DFT results

TiMoCo4Ag2 (P-4m2) / EAM (force field) / volume per atom 14.3 Å³ per atom
Ta4CoRh (F-43m) / DFT (PBEsol) (remark: not the ground state; doubtful) / volume per atom 16.8 Å³ per atom
Mg2Co2Si3 (C2/m) / r2SCAN meta-GGA / mass density 4.338 g/cm³ / mean nearest-neighbor separation 2.345 angstrom / lattice parameter along the a axis 9.170 angstrom / b-axis lattice constant 3.670 angstrom / unit-cell parameter c 6.380 angstrom / conventional unit cell angle β 116.6 °
intermetallic Ta₂FeCu (P4/mmm, No. 123) / PBEsol+SOC / average DOS within approximately ±0.2 eV of the Fermi level 0.665 states/eV per atom / maximum local spin moment 1.242 μ_B / largest magnitude of the atomic orbital moment μ_L 0.056 μ_B